formula	symmetry	system	theory	result
Sr2SbCl	R-3m	-	HSE06 hybrid DFT	calculated energy gap 1.58 eV
ordered Mg0.25Hg0.25Cd0.5Se	I-42m, No. 121	temperature: 300	DFT (PBEsol)	PBEsol phonon thermal conductivity in the c direction at 300 K from the Boltzmann transport equation 1.76 W/m-K
LaN4PZn2	I-42m, No. 121	-	rev-vdW-DF2	net magnetization 0.00 Bohr magnetons per atom
cesium trivanadate	P21/m, No. 11	-	r2SCAN+rVV10	average volume per atom 14.2 Å3/atom